Compound  Space group  Case  Functional  Remark  me* [m0]  expt.
Lu3GaO6  R3  on the lattice of In3GaO6  DFT (r2SCAN)  -  0.39  -
Cs2Sn2Cl3Br3  Pmm2  -  MS2  -  0.25  -
B1 SrTe  -  -1.6% biaxial strain in the (001) plane  DFT (r2SCAN)  doubtful  0.35  -
CsRbBr2  P4/mmm, #123  on the lattice of CsRbCl2  AM05  -  0.34  -
InScO3  P3m1  +1.2% biaxial strain in the (11-20) plane  DFT (r2SCAN)  -  0.36  -
Mg5Sn2O7  C2/m  -  PBE+D3(BJ)  doubtful  0.42  -
TiO2  Pnma, #62  -  GLLB-SC  -  2.53  TiO2 (anatase, I41/amd): electron mass 1 m_e (single crystal)
HfSn2S3Se3  Cm, #8  -  r²SCAN+rVV10  -  0.70  -
SiH  P-3m1, #164  -3% biaxial strain in the (0001) plane  DFT-LDA  -  0.29  -
pyrochlore Y2Hf2O7  -  -0.5% uniaxial strain along [110]  DFT (PBE)  doubtful: the differences between the cells may be largely numerical noise or rounding  0.64  -
Cd2Sb2O7  C2/m, #12  -  DFT (PBEsol)  -  0.22  -
TiSi6C7  R3m  -  DFT (PBEsol)  -  1.10  -
elpasolite Cs2NaInCl6  -  -0.8% biaxial strain in the (001) plane  DFT (PBE)  -  0.44  -
Ge7S3Se4  R3m, #160  R3m order with 29% unlike pairs  DFT (PBEsol)  doubtful: the gap is so narrow that the bands may be inverted  0.12  -
LuYAl2O6  P4/mmm  -  revPBE  -  0.46  -
InGa2N3  Cm, #8  -3% uniaxial strain along [010], other dimensions held  PW91  -  0.08  -
Cd3MgSn2O8  Pm, #6  -2% biaxial strain in the (100) plane  PW91  -  0.18  -
Mg3Zn2Cd3Te8  Pm, #6  -  DFT-LDA  -  0.10  -
W2Se3S  Cm, #8  -  PBE+D3(BJ)  doubtful  0.49  -
4H-SiC  P63mc  +0.8% uniaxial strain along [1-100]  DFT (PBEsol)  doubtful: the result may have an error that comes from the set-up or the analysis  0.35  unstrained SiC (4H, P63mc): electron mass 0.36 m_e (300 K)
Cs2PbSnI6  Pmc2_1, #26  +0.75% biaxial strain in the (001) plane  DFT-LDA  -  0.47  -
ScGe2TaO6  Amm2, #38  -  DFT (r2SCAN)  -  0.57  -
ZrO2  Pbcn, #60  -  DFT (PBEsol)  -  1.52  -
In8P7As  Cm, #8  -3% biaxial strain in the (010) plane, other dimensions held  DFT (PBE)  -  0.05  -
YAH (YAlO3)  -  -  DFT (r2SCAN)  -  0.41  -
Cu2InAlO4  P-3m1  -  DFT (PBE)  -  0.52  -
cubic SrZrO3  Pm-3m, #221  -  DFT (PBE)  -  0.51  -
chalcopyrite CuBS2  -  -1.2% biaxial strain in the (001) plane  DFT (PBEsol)  -  0.44  -
RbBSe3  P2_1/c, #14  +0.8% biaxial strain in the (100) plane  DFT (PBE)  -  0.83  -
CdZn3Te4  Cm, #8  -  RPBE  -  0.07  -
matlockite-type BaFI  P4/nmm  -2.25% uniaxial strain along [110], other dimensions held  DFT (PBEsol)  -  0.46  -
Cd3ZnSe4  P3m1  +4.5% uniaxial strain along [11-20]  DFT (PBEsol)  -  0.06  -